DFT results

With HISS, we obtain for Cs2Rb2Mg4Sb3As in I4mm (on the lattice of Cs2K2Mg4Sb3As) a Θ_D (elastic) of 191.2 K.

With GGA-PBEsol, we obtain for InCa2SbO6 in No. 146 a Θ_D (elastic) of 488.7 K.

With GGA-PBEsol, we obtain for AlLi7 in No. 2 a Θ_D (elastic) of 438.1 K.

Calculations on Hf2FeSi2 in No. 71 with r²SCAN yield a Θ_D (elastic) of 456.4 K.

With r²SCAN, we obtain for NiCr3N in No. 115 a Θ_D (elastic) of 518.3 K.

With GGA-PBEsol, we obtain for AlPbZnZr in No. 47 a Θ_D (elastic) of 256.3 K.

Calculations on Nb6Ti2Zr in No. 12 with GGA-PBEsol yield a Θ_D (elastic) of 234.7 K.

Calculations on SiGe3C in No. 44 with MACE-MPA-0 (machine-learned potential) yield a Θ_D (elastic) of 350.1 K.

With GGA-PBEsol, we obtain for MoCrV8 in No. 12 a Θ_D (elastic) of 358.7 K.

Calculations on SnCa2Ba in No. 63 with HSE yield a Θ_D (elastic) of 200.7 K.

With HSE, we obtain for TiZr2C2 in Immm a Θ_D (elastic) of 591.9 K.

With GGA-PBEsol, we obtain for AlYSc2N4 in No. 8 a Θ_D (elastic) of 741.8 K.

Calculations on Al3Ga3N5As in No. 25 with SevenNet-0 (machine-learned potential) (remark: doubtful: it relaxed to a cell whose proportions differ from the given one's by over 8%) yield a Θ_D (elastic) of 508.3 K.

With DFT-LDA, we obtain for CO in No. 225 a Θ_D (elastic) of 1014 K. As measured, CO (α, Pa-3) has a Debye temperature of 103.3 K (calorimetric, low-temperature limit).

Calculations on CuLa3 in No. 123 with PET-OMat-S (machine-learned potential) yield a Θ_D (elastic) of 172.3 K.

Calculations on PtRuTa2 in No. 65 with SevenNet-0 (machine-learned potential) yield a Θ_D (elastic) of 179.4 K.

With GGA-PBEsol, we obtain for ordered Mg0.6Hg0.4S0.2Te0.8 in No. 160 a Θ_D (elastic) of 164.8 K.

With GGA-PBEsol, we obtain for hexagonal NiSe in No. 194 a Θ_D (elastic) of 276.2 K.

Calculations on SrRb2F2I2 in No. 139 (lattice fixed to that of Rb2CaF2I2) with r²SCAN yield a Θ_D (elastic) of 208.6 K.

Calculations on VMoSi in No. 62 with GGA-PBEsol yield a Θ_D (elastic) of 532.2 K.

With GGA-PBEsol, we obtain for ordered Cd0.2Zn0.8S0.4Se0.6 in No. 119 a Θ_D (elastic) of 272.8 K.

Calculations on ordered MgSn0.5Ge0.5P2 in No. 82 with GGA-PBEsol yield a Θ_D (elastic) of 343.7 K.

Calculations on Pd4AgGa in Cmmm with HSE yield a Θ_D (elastic) of 249.0 K.

Calculations on CoMg2PN4 in No. 121 with MACE-MPA-0 (machine-learned potential) yield a Θ_D (elastic) of 637.5 K.